NiPtTaTe2 (Pnma) | r2SCAN+rVV10 | net spin moment: 0.00 Bohr magnetons per atom
MgMn3Al2Ge2 (P-4m2) | DFT (r2SCAN) | net spin moment: 0.47 Bohr magnetons per atom
Mg3W2H18 (R-3c) | r2SCANh | net spin moment: 0.00 Bohr magnetons per atom
Hf6CrMn3Ga2N2 (R-3m) | DFT (r2SCAN) | net spin moment: 0.00 Bohr magnetons per atom